Calculated properties

TlInF3 (space group I4/mmm), (101) facet, 12.7 Å thick film by DFT-LDA (remark: doubtful) => WF 4.5 eV
Mg3ZrPt2 (space group Pmc2_1), (110) facet, 3.7 Å thick film by GGA-PBEsol => WF 3.9 eV
La6ZnIn5 (space group Cmmm), (010) facet, 16.4 Å thick film by GGA-PBEsol (remark: doubtful: the cells may differ in a second way, such as a distortion that only some of them made, so their differences needn't come from the stated change) => WF 3.1 eV
MgAgSn (space group F-43m), (110) facet, 13.7 Å thick film by MS-B86bl => WF 4.1 eV
CaPtAl (space group P-62m), (10-10) facet, 17.8 Å thick film by GGA-PBEsol => WF 2.8 eV
Hf2Zn (space group I4/mmm), (100) surface, 9.6 Å film by r²SCAN+SOC => WF 3.6 eV
Ru5AuGa6 (space group Immm), (001) surface, 19.1 Å film by r²SCAN => WF 4.8 eV
CoNi3Cu2 (space group Pmn21), (100) surface, 7.4 Å film by HSE03 => WF 4.2 eV
RuIr3Co, (001) surface slab, slab thickness of about 10 Å, surface indexed in the ordered cell by GGA-PBEsol => WF 5.3 eV
Ca2Pt2In (space group C2/c), (010) facet, 8.5 Å thick film by r²SCAN => WF 3.3 eV
HfZrVN3 (space group Imm2), (010) surface, 4.4 Å film by r²SCAN => WF 2.5 eV
ZrAuIn (space group P-62m), (10-10) surface, 6.2 Å film by r²SCAN+SOC => WF 4.0 eV
Ti2Ni3Cu (space group P-3m1), (11-20) facet, 4.1 Å thick film by r²SCAN+rVV10 => WF 4.3 eV
NbAu2 (space group I4/mmm), (001) facet, 12.1 Å thick film by HISS (remark: doubtful) => WF 4.3 eV
Y6GaAs2 (space group P-62m), (10-10) facet, 20.3 Å thick film by GGA-PBEsol => WF 3.0 eV
CrWN2 (space group R3m), (11-20) facet, 8.5 Å thick film by GGA-PBEsol (remark: not the ground state; doubtful) => WF 4.5 eV